r2SCAN predicts that Li₄MgSeO₆ (C2) has an energy offset between the first and second valence bands of 0.01 eV.

r2SCAN+rVV10 predicts that Li₂CeSnCl₈ (P1̄) has an occupation n_5d per Ce atom of 1.9, an occupation n_4f per Ce atom of 1.0, an occupied Ce 4f band center relative to the valence band maximum of -1.86 eV, an occupation n_5s per Sn atom of 1.9, an occupied Sn 5s band center relative to the valence band maximum of -4.41 eV and an occupation n_5p per Sn atom of 1.3.

r2SCAN gives Y2V4Al3N3 (C2/c) an occupation n_2p per N atom of 4.1 and a centroid of the occupied N 2p PDOS (EF = 0) of -5.25 eV.

r2SCAN predicts that Mg2RhPd (Fm-3m) has a partial DOS of Rh 4d states at EF per eV and Rh atom of 0.36 and a partial DOS of Pd 4d states at EF per eV and Pd atom of 0.10.

r2SCAN+rVV10 shifted to the HSE06 gap gives KSrHgSb (F4̄3m) a refractive index extrapolated to infinite wavelength of 3.85, an optical permittivity ε_opt of 14.9, a n(589 nm) of 4.85, a direct-transition absorption onset at α = 1 × 10⁴ cm⁻¹ of 1.45 eV, a computed absorption onset relative to the band gap of 0.08 eV and a direct-transition absorption onset at α = 10 × 10⁴ cm⁻¹ of 1.53 eV.

r2SCAN+rVV10 predicts that NbI₃BrCl (P1̄) has an occupied Cl 3p band center relative to the valence band maximum of -2.79 eV.

r2SCAN predicts that Y₂Au₃Si (Fmmm) has a cell volume per atom of 21.1 Å³ per atom.

r2SCAN predicts that LaY2Ru2 (P4/mbm) has a partial DOS of La 5d states at EF per eV and La atom of 0.48, a partial DOS of La 4f states at EF per eV and La atom of 0.049, a partial DOS of Y 4d states at EF per eV and Y atom of 0.34 and a partial DOS of Ru 4d states at EF per eV and Ru atom of 0.28.

r2SCAN gives Nb₁₄WAu (Cmmm) a real part of the dielectric function at 633 nm of -9.3 and an imaginary permittivity ε″ at 633 nm of 25.

r2SCAN gives CrAl (P4/nmm) a L* of 77, an a* value of 0.00, a colour coordinate b* of -2 and a chroma C* of 3.

r2SCAN gives Mg2Co3CrS8 (R-3m) an average spin moment per Cr atom including induced moments of 3 μ_B.

r2SCAN+rVV10 predicts that Sr₃Pt₂Bi₄ (C2/m) has a g(EF) of 0.32 per eV per atom.

r2SCAN predicts that Rb3Lu(PO4)2 (P-3m1) has an effective mass of electrons of 0.46 m0.

r2SCAN gives Sc₆CuAs₂ (P6̄2m) a magnitude of e²qQ/h at the As site of 0.768 MHz and a highest pure quadrupole resonance frequency of arsenic of 0.384 MHz.

r2SCAN+rVV10 predicts that C12H23N2P (Cmc21) has a cell volume per atom of 8.7 Å³ per atom.

r2SCAN+rVV10 predicts that Fr₂AgNbS₄ (Fddd) has a Bader volume averaged over Fr sites of 43.2 Å³, a Bader volume averaged over Ag sites of 22.0 Å³, a Bader volume averaged over Nb sites of 13.9 Å³ and a Bader volume averaged over S sites of 34.9 Å³.